{"compound": "TlScTe2", "space_group": "R-3m", "method": "r²SCAN+rVV10", "field gradient Vzz (Tl) [×10²¹ V/m²]": -4.71, "field gradient's asymmetry (Tl)": 0.00, "field gradient Vzz (Sc) [×10²¹ V/m²]": -0.42, "field gradient's asymmetry (Sc)": 0.00, "quadrupole coupling size (Sc) [MHz]": 2.24, "highest NQR line (Sc) [MHz]": 0.479}
{"compound": "CaMg9Zn3", "space_group": "C2/m", "method": "DFT-r2SCAN", "field gradient Vzz (Ca) [×10²¹ V/m²]": -0.95, "field gradient's asymmetry (Ca)": 0.27, "quadrupole coupling size (Ca) [MHz]": 0.934, "highest NQR line (Ca) [MHz]": 0.199}
{"compound": "CsK(OH)I", "space_group": "P21/m", "method": "r²SCAN+rVV10", "field gradient Vzz (H) [×10²¹ V/m²]": 4.55, "field gradient's asymmetry (H)": 0.00, "quadrupole coupling size (H) [MHz]": 0.314, "highest NQR line (H) [MHz]": 0.236, "field gradient Vzz (I) [×10²¹ V/m²]": -5.56, "field gradient's asymmetry (I)": 0.10}
{"compound": "CaZn4Ge3", "space_group": "P4/mmm", "method": "DFT-r2SCAN", "field gradient Vzz (Ca) [×10²¹ V/m²]": 0.69, "field gradient's asymmetry (Ca)": 0.00, "quadrupole coupling size (Ca) [MHz]": 0.676, "highest NQR line (Ca) [MHz]": 0.145, "field gradient Vzz (Zn) [×10²¹ V/m²]": -1.14, "field gradient's asymmetry (Zn)": 0.99}